First-principles data

At the GAM level, a lithium substitutional on nickel in NiCuGa4 [Fmmm, orthorhombic] (substituted fraction x = 1/4) shows a DOS within ~0.4 eV of EF of 0.395 states/eV per atom.
According to DFT-HSE06, a zinc substitutional on indium (next to 5 Ca, 3 In, 3 Pt and 1 Sn) in Ca2Pt2In3Sn [Cm, monoclinic] (dopant: Zn, 8.33%) has a DOS within ~0.4 eV of EF of 0.314 states/eV per atom.
At the DFT-PBEsol level, a boron substitutional on carbon (site 2 of 2) in Ti5C4N [R-3m, rhombohedral] (substituted fraction x = 1/16) shows a DOS within ~0.4 eV of EF of 0.217 states/eV per atom.
At the DFT-HSE06 level, a neutral magnesium-on-silver antisite (8-fold site) in Mg2Sc3Ag3 [P-1, triclinic] (cell size N_atoms = 32) shows a DOS within ~0.4 eV of EF of 0.540 states/eV per atom.
At the DFT (LDA) level, TaCuGe2 [P4/nmm] shows a DOS within ~0.4 eV of EF of 0.275 states/eV per atom.
At the r2SCAN+rVV10 level, a cobalt substitutional on palladium (4-fold site) in Pd2Si [P31m, trigonal] (substituted fraction x = 1/18) shows a DOS within ~0.4 eV of EF of 0.282 states/eV per atom.
At the DFT (LDA) level, a lead substitutional on aluminum in TaIrAl2 [P4/mmm, tetragonal] (substituted fraction x = 1/16) shows a DOS within ~0.4 eV of EF of 0.318 states/eV per atom.
According to DFT-HSE06, a neutral Ag-on-Ga antisite (next to 2 Ag and 10 Ga) in AgGa7 [Fm-3m] (32-atom cell) (remark: doubtful) has a DOS within ~0.4 eV of EF of 0.314 states/eV per atom.
At the mBEEF level, a neutral indium vacancy (site 5 of 5) in In12GaSn3 [P4/mmm, tetragonal] (cell size N_atoms = 32) shows a DOS within ~0.4 eV of EF of 0.484 states/eV per atom.
According to DFT-PBEsol, a gallium substitutional on indium (3-fold site) in Ba3In5 [P6_3/mmc, hexagonal] (substituted fraction x = 1/20) has a DOS within ~0.4 eV of EF of 0.556 states/eV per atom.
At the DFT-r2SCAN level, a neutral Si vacancy in SiBi3O7 [P63] (44-atom cell) shows a DOS within ~0.4 eV of EF of 0.033 states/eV per atom.
According to DFT-PBEsol, a neutral gadolinium vacancy in cubic Laves phase GdNi2 (cell size N_atoms = 24) has a DOS within ~0.4 eV of EF of 0.824 states/eV per atom, a spin polarization ratio near the Fermi energy of 4.44 %, a M_tot per cell of 49.4 μB and a largest local spin magnetic moment μ_spin of 6.992 μB.